DFT results

Q: What does MACE-MPA-0 (machine-learned potential) give for ordered Nb0.75Ta0.25N (space group Pm-3m)?
A: The volume is 11 A^3/atom.

Q: What does optB88-vdW give for Ge2SnTe3 (space group P1) (50% unlike-species pairs, P1 ordering)?
A: The volume is 31 A^3/atom.

Q: What does GGA-PBE give for O2P (space group Fm-3m)?
A: The volume is 9 A^3/atom.

Q: What does GFN1-xTB (tight binding) give for Al3Ga4P7 (space group R3m) (+1% biaxial strain parallel to (0001))?
A: The volume is 22 A^3/atom.